Simulation summary

- ScCu4In (space group #216), +1.6% uniaxial strain along [001]: BLYP computed band gap 0.00 eV
- LuIr (space group #194), -2.4% uniaxial strain along [0001]: HSE06 computed band gap 0.00 eV
- SrAsH (space group #11), -1.6% biaxial strain in the (010) plane: DD-RSH-CAM computed band gap 1.37 eV
- WMoSn (space group #139), +1% biaxial strain in the (001) plane, other dimensions held: WC computed band gap 0.00 eV
- CsYSe2 (space group R3m), on the lattice of CsScSe2: DSH computed band gap 3.01 eV
- Ti2In (space group #63), -2.25% biaxial strain in the (001) plane: PBEsol computed band gap 0.00 eV
- Cs2Na2OI2 (space group #139): r2SCAN computed band gap 2.07 eV
- ordered Ge0.5Si0.5C (space group #160), +1.2% shear strain between [1-100] and [0001]: HSE06 computed band gap 1.02 eV
- KTe (space group Pbam): HSE06 computed band gap 1.47 eV
- ZnHfO3 (space group #161), on the lattice of ZnGeO3: DD-r2SCANH computed band gap 7.05 eV
- nickel cyanamide (space group #187), at 4 GPa: BEEF-vdW computed band gap 0.21 eV
- FeCu4S4 (space group #121), +2% uniaxial strain along [001]: HSE06 computed band gap 0.00 eV
- AgZnSbO4 (space group #82), on the lattice of AgZnAsO4: r2SCAN computed band gap 0.52 eV
- RhCu (space group #99), on the lattice of PtCu: HSE06 computed band gap 0.00 eV
- In2Ga2S3Se (space group #8), +3% biaxial strain in the (100) plane: HISS computed band gap 1.56 eV
- Sr2Cu2GeSi (space group P4mm): HSE06 computed band gap 0.00 eV
- PrRhSi (space group #129): PBEsol+SOC computed band gap 0.00 eV
- LuHBr2 (space group #194): BEEF-vdW computed band gap 3.84 eV
- Y2InTaO7 (space group #40): HSE06 computed band gap 4.87 eV
- Mg2ZrO4 (space group C2/m): QSGW computed band gap 7.41 eV
- CdMg5S5Se (space group P3m1): r2SCAN+D3(BJ) computed band gap 2.80 eV
- Cd2GeSiAs4 (space group #82), at 6 GPa: HSE06 computed band gap 1.45 eV
- In2CdF4 (space group #139), +3.6% biaxial strain in the (001) plane, other dimensions held: GLLB-SC computed band gap 2.14 eV
- InSbO4 (space group C2/m): r2SCANh+SOC computed band gap 2.49 eV
- CN (space group #58), +0.5% biaxial strain in the (010) plane: HSE06 computed band gap 5.24 eV
- Au4Al3 (space group #139): r2SCAN+D4 computed band gap 0.00 eV
- AlN (space group F-43m), +1.5% biaxial strain in the (001) plane: HSE06 computed band gap 4.45 eV [experiment: unstrained AlN (zinc blende, F-43m): band gap = 5.34 eV (indirect)]
- Ba2GaO3Cl (space group #129): evGW0@r2SCAN computed band gap 3.65 eV
- PbS2 (space group I4/mcm): LAK computed band gap 0.84 eV
- rhombohedral lanthanum aluminium oxide, -1.5% biaxial strain in the (0001) plane: HISS computed band gap 5.94 eV [experiment: unstrained LaAlO3 (perovskite, R-3c): band gap = 5.6 eV]
- TaNb2Co6Ga3 (space group #71): HSE03 computed band gap 0.00 eV
- Rh2CuSn (space group #225), on the lattice of Rh2CuGe: HSE06 computed band gap 0.00 eV